Simulation summary

a free-standing (011) film of 8 cation layers cut from monoclinic (P21/c) ZrO2, with 1 H2O taken up on each face per 38 Å² cell; r2SCAN+rVV10 (remark: not checked against measurements); average bond length of 3-fold coordinated surface O 2.12 Å; mean Bader charge of 3-coordinate oxygen at the surface -1.32 e; mean OH–cation bond distance for surface OH with 1 cation neighbour 1.96 Å; mean Bader charge q_B of surface OH ligands bound to 1 metal centre -0.67 e; average bond length of surface OH bridging 2 metal atoms 2.22 Å; average Bader charge on surface OH groups coordinated to 2 metal atoms -0.69 e
a free-standing (111) film of 2 cation layers cut from polar orthorhombic (Pca21) HfO2, polar axis c, with 4 H2O taken up on each face per 45 Å² cell; r2SCAN+rVV10 (remark: not checked against measurements); average M–O_3c bond length on the positive polar face 2.10 Å; average Bader charge of 3-fold coordinated O on the positive polar surface -1.31 e; average M–O_4c bond length on the positive polar face 2.18 Å; average Bader charge of 4-fold coordinated O on the positive polar surface -1.35 e; average length of the bond from OH to its 1 coordinating metal ion at the positive polar termination 2.11 Å; mean Bader charge on OH bonded to 1 cation at the positive polar face -0.70 e
free-standing (-111) slab of monoclinic (P21/c) Hf0.5Zr0.5O2 with 2 cation layers, alternating Hf and Zr planes, 4 O per surface per 44 Å² cell replaced by 2 F each; r2SCAN+rVV10 (remark: not checked against measurements; it may have no barrier to the lower form; only metastable); mean bond distance from O to its 3 nearest-neighbor cations at the surface where the vacuum level is higher 2.05 Å; average Bader charge of O bonded to 3 cations at the surface with the higher vacuum level -1.28 e; mean bond distance from O to its 4 nearest-neighbor cations at the surface where the vacuum level is higher 2.18 Å; average Bader charge of O bonded to 4 cations at the surface with the higher vacuum level -1.34 e